Task: estimate the r2SCAN with HSE06 band edges result for interstitial boron in Ga3AlP4 (P-43m, #215) (an ordered alloy, in the growth that favours it most, with chemical potentials relative to the elements of -0.2 eV for B) (remark: a lower state may be missing; not checked against measurements).
Answer: formation energy (charge -3, Fermi level at VBM) 11.00 eV and defect formation energy at mid-gap 4.20 eV

Q: What does r2SCAN with HSE06 band edges give for molybdenum substituting for strontium in cubic SrTiO3 (in the growth that favours it most, with chemical potentials relative to the elements of 0 eV for Mo and -3.96 eV for Sr) (remark: not checked against measurements)?
A: The formation energy (charge +1, Fermi level at VBM) is -0.79 eV.